{"formula": "InP(110)-supported Sb_2 cluster (bare support)", "case": "lowest-energy flat-lying configuration", "xc": "r2SCAN+rVV10", "min. d(Sb–Sb), intracluster [Å]": 2.79, "minimum distance to surface P atoms [Å]": 2.67, "Σq_Bader over the cluster atoms [e]": 0.12, "net Hirshfeld spin moment of the cluster [Bohr magnetons]": 0.0, "E_adh (vs. isolated cluster at its as-adsorbed geometry, positive if bound) [eV]": 2.35}
{"formula": "RuO2(110)-supported Sb_6 cluster (bare support)", "case": "lowest-energy flat-lying configuration", "xc": "PBEsol", "remark": "the slab's magnetism may be an artefact", "min. d(Sb–Sb), intracluster [Å]": 2.89, "minimum distance to surface O atoms [Å]": 2.03, "Σq_Bader over the cluster atoms [e]": 3.66, "net Hirshfeld spin moment of the cluster [Bohr magnetons]": 0.0, "E_adh (vs. isolated cluster at its as-adsorbed geometry, positive if bound) [eV]": 10.52}
{"formula": "MgO(100)-supported Sb_6 cluster (bare support)", "case": "lowest-energy flat-lying configuration", "xc": "r2SCAN+rVV10", "remark": "the flat form isn't level", "min. d(Sb–Sb), intracluster [Å]": 2.64, "minimum distance to surface O atoms [Å]": 2.98, "Σq_Bader over the cluster atoms [e]": -0.19, "net Hirshfeld spin moment of the cluster [Bohr magnetons]": 0.0, "E_adh (vs. isolated cluster at its as-adsorbed geometry, positive if bound) [eV]": 1.43}